DFT results

1. an O vacancy with 2 N in place of 2 O beside it near the interface of amorphous SiO2 on amorphous InGaZnO4, 0.3 Å into the amorphous SiO2 from interface 1: HSE06 hybrid DFT (remark: one site in one model; a metastable level; involves a charge at which two N have bonded as N2 or its anion; the defect moves or rebonds away from this site; includes a wider rearrangement of the stack; an unsure charge correction; this method missed its lab check) +5/+4 CTL referenced to the VBM of amorphous InGaZnO4 0.61 eV, +4/+3 CTL referenced to the VBM of amorphous InGaZnO4 2.38 eV